Calculated properties

| compound | symmetry | method | remark | result |
|---|---|---|---|---|
| triclinic Tl2GeS3 | P-1, #2 | a photodiode's simulation (drift-diffusion, with HSE06's gap and AMSET on r2SCAN's bands) | - | photodiode bandwidth 1.31 GHz; bandwidth-efficiency product 1.31 GHz; saturation current density 152.3 A/cm²; quantum efficiency at 355 nm 100 % |
| irarsite (IrAsS) | P213, #198 | HSE06 | - | theoretical least direct gap 2.91 eV |
| rhombohedral Mg2TeSe | R3m, #160 | strained cells' levels (r2SCAN, without spin-orbit coupling) | - | electrons' deformation potential 2.3 eV |
| tetragonal Sn2Ni2Pr | I4/mmm, #139 | Meep, on r2SCAN+rVV10 | - | wire-grid extinction ratio at 248 nm 32.3 dB; wire-grid transmittance at 248 nm 47 % |
| Th2Ga4Al3 | Cmce | r2SCAN | - | net magnetic moment 0.0 μB per atom |
| (100) orthorhombic Pd3Mo surface | Pmmn, #59 | r2SCAN | - | surface energy 1.9 J/m² |
| triclinic V4LiO5F7 | P1, #1 | r2SCAN+U | - | volume 11 Å³ per atom |
| monoclinic sodium antimony disulfide | C2/m, #12 | DD-r2SCANH with spin-orbit coupling | - | excess of the least direct gap over the band gap by DD-r2SCANH 0.00 eV |
| monoclinic Y2O4 | C2/m, #12 | Boltzmann equation in r2SCAN | - | share of the lattice thermal conductivity that is tunnelling between modes at 300 K by the Boltzmann equation in r2SCAN 1.00 %; ratio of the best direction's lattice thermal conductivity to the worst's at 300 K by the Boltzmann equation in r2SCAN 1.21; lattice thermal conductivity in its worst direction at 300 K by the Boltzmann equation in r2SCAN 15.49 W/(m K); mean width of the phonons, as a share of their frequency, at 300 K by the Boltzmann equation in r2SCAN 1.20 %; mean lattice thermal conductivity at 300 K by the Boltzmann equation in r2SCAN 17.51 W/(m K); mean lattice thermal conductivity in r2SCAN at 300 K in grains of 20 nm 6.58 W/(m K) |
| Sc2SbS | Pnma | r2SCAN+rVV10 | - | formation energy -1.7 eV per atom |
| rhombohedral Pb7TeBr12 | R-3, #148 | r2SCAN+rVV10 | - | shear modulus 4 GPa; Young's modulus 10 GPa |
| trigonal MoK2F6 | P-3m1, #164 | r2SCAN+U | the magnetic order is undecided | net magnetic moment 0.2 μB per atom |